Simulation summary

Formula & Theory & Al-H distance in the transition state (breaking bond) [Å] & Magnitude of the transition state's imaginary frequency (rigid slab) [cm-1] & Zero-point correction to the forward barrier [eV] \\
\hline
splitting of chemisorbed AlH$_3$I into adsorbed AlH$_2$I and a hydrogen adatom on Al-terminated θ-CuAl$_2$(001) & rev-vdW-DF2 & 4.10 & 381 & -0.06 \\